First-principles data

PBE predicts that ZrMnO3 (R3c, no. 161) (remark: not the ground state) has a formation enthalpy of -2.72 eV per atom.